MgZrSb2 (magnesium zirconium antimonide) [P-3m1] by r2SCAN+rVV10 => interband part of Im ε(ω) at a photon energy of 0.5 eV 16, interband part of Im ε(ω) at a photon energy of 0.75 eV 22, interband part of Im ε(ω) at a photon energy of 1 eV 27, interband part of Im ε(ω) at a photon energy of 1.25 eV 25, interband part of Im ε(ω) at a photon energy of 1.5 eV 15, interband part of Im ε(ω) at a photon energy of 2 eV 9.2
intermetallic SrMg2Cu2 [I4/mmm] by r²SCAN => interband part of Im ε(ω) at a photon energy of 0.5 eV 74, interband part of Im ε(ω) at a photon energy of 0.75 eV 48, interband part of Im ε(ω) at a photon energy of 1 eV 32, interband part of Im ε(ω) at a photon energy of 1.25 eV 24, interband part of Im ε(ω) at a photon energy of 1.5 eV 15, interband part of Im ε(ω) at a photon energy of 2 eV 7.8
intermetallic ZrPtAl [Pnma] by r²SCAN => interband part of Im ε(ω) at a photon energy of 0.5 eV 53, interband part of Im ε(ω) at a photon energy of 0.75 eV 45, interband part of Im ε(ω) at a photon energy of 1 eV 37, interband part of Im ε(ω) at a photon energy of 1.25 eV 35, interband part of Im ε(ω) at a photon energy of 1.5 eV 25, interband part of Im ε(ω) at a photon energy of 2 eV 17
HfTiPdAu [P4mm] by r²SCAN => interband part of Im ε(ω) at a photon energy of 0.5 eV 32, interband part of Im ε(ω) at a photon energy of 0.75 eV 59, interband part of Im ε(ω) at a photon energy of 1 eV 37, interband part of Im ε(ω) at a photon energy of 1.25 eV 27, interband part of Im ε(ω) at a photon energy of 1.5 eV 27, interband part of Im ε(ω) at a photon energy of 2 eV 18